Calculated properties

With vdW-DF3-opt1, we obtain for ordered AuTe0.5Se0.5 in Cmc21, No. 36 an electronic density of states near the Fermi level (within about 0.4 eV) of 0.325 states/eV per atom.
With OFR2, we obtain for WHfSe3Te in P3m1, No. 156 an electronic density of states near the Fermi level (within about 0.4 eV) of 0.336 states/eV per atom.
Calculations on ScTiCo2 in Cmmm with optB88-vdW yield an electronic density of states near the Fermi level (within about 0.4 eV) of 0.800 states/eV per atom, a degree of spin polarisation around EF of 10.47 % and a maximum site-projected spin moment of 0.632 μ_B.
With HSE12s, we obtain for Ta2MnFeRu4 in I4/mmm, No. 139 an electronic density of states near the Fermi level (within about 0.4 eV) of 0.261 states/eV per atom, a degree of spin polarisation around EF of 45.85 %, an arithmetic mean of the Voigt and Reuss shear moduli of 129.0 GPa, a Young's modulus (Voigt–Reuss–Hill average) of 330.4 GPa, a maximum site-projected spin moment of 4.326 μ_B and a νH of 0.281.
Calculations on Mg3Cu3S4Te2 in P3m1, No. 156 with r2SCAN yield an electronic density of states near the Fermi level (within about 0.4 eV) of 0.576 states/eV per atom.
Calculations on Li3CrMo2O6 in C2/m, No. 12 with PBEsol (remark: not the ground state) yield an electronic density of states near the Fermi level (within about 0.4 eV) of 0.213 states/eV per atom, a degree of spin polarisation around EF of -18.18 % and a maximum site-projected spin moment of 1.731 μ_B.
Calculations on AlGaPN in I-4m2, No. 119 with optB88-vdW yield an electronic density of states near the Fermi level (within about 0.4 eV) of 0.345 states/eV per atom.
Calculations on HfTe2 in C2/m, No. 12 with r2SCAN+D3(BJ) yield an electronic density of states near the Fermi level (within about 0.4 eV) of 0.198 states/eV per atom.
Calculations on MoRu3 in Pm-3m, No. 221 with r2SCAN-L yield an electronic density of states near the Fermi level (within about 0.4 eV) of 0.982 states/eV per atom.
With PBEsol+SOC, we obtain for L12 CrPd3 an electronic density of states near the Fermi level (within about 0.4 eV) of 1.194 states/eV per atom, a maximum site-projected spin moment of 3.065 μ_B and a maximum on-site orbital magnetic moment (absolute value) of 0.017 μ_B.
Calculations on NiWS4 in P2/c with HSEsol (remark: doubtful: a missing or small moment may come from starting with too little spin, or none) yield an electronic density of states near the Fermi level (within about 0.4 eV) of 0.391 states/eV per atom.
Calculations on Nb3MoS8 in R3m, No. 160 (biaxially strained by +3% in the (0001) plane, cell otherwise fixed) with optB88-vdW yield an electronic density of states near the Fermi level (within about 0.4 eV) of 0.722 states/eV per atom.